Simulation summary

PBEsol + Boltzmann transport predicts that gamma-TiCu (remark: the same calculation in r2SCAN missed its lab check) has an electrical resistivity due to phonon scattering at 373 K, current along a of 19.4 μΩ·cm, a ρ$_c$(373 K), phonon-limited of 25.7 μΩ·cm and an average electrical resistivity over crystal directions at 373 K, phonon scattering only of 21.2 μΩ·cm. RPBE + Boltzmann transport gives Ni2Si in Pnma (remark: the same calculation in r2SCAN missed its lab check) an electrical resistivity due to phonon scattering at 373 K, current along a of 25.4 μΩ·cm, a b-axis phonon-limited resistivity at 373 K of 24.6 μΩ·cm, a ρ$_c$(373 K), phonon-limited of 29.2 μΩ·cm and an average electrical resistivity over crystal directions at 373 K, phonon scattering only of 26.2 μΩ·cm. PBEsol + Boltzmann transport gives orthorhombic ScGe in Cmcm (remark: the same calculation in r2SCAN missed its lab check) an electrical resistivity due to phonon scattering at 373 K, current along a of 71.9 μΩ·cm, a b-axis phonon-limited resistivity at 373 K of 38.5 μΩ·cm, a ρ$_c$(373 K), phonon-limited of 12.9 μΩ·cm and an average electrical resistivity over crystal directions at 373 K, phonon scattering only of 25.6 μΩ·cm. r2SCAN + Boltzmann transport gives Ca2MgPt2 in Immm (remark: this method missed its lab check) an electrical resistivity due to phonon scattering at 373 K, current along a of 10.3 μΩ·cm, a b-axis phonon-limited resistivity at 373 K of 10.7 μΩ·cm, a ρ$_c$(373 K), phonon-limited of 16.1 μΩ·cm and an average electrical resistivity over crystal directions at 373 K, phonon scattering only of 11.9 μΩ·cm.